r²SCAN+rVV10 run on a free-standing (111) film of 5 cation layers cut from cubic (fluorite, Fm-3m) CeO2, with 1 H2O taken up on each face per 51 Å² cell (remark: not checked against measurements; sensitive to the arrangement of H; the k-mesh can miss a band edge) finished: ionisation energy (mean of both faces) = 6.66 eV, EA (average of both surfaces) = 4.53 eV, calculated E_gap (counting any surface states) = 2.13 eV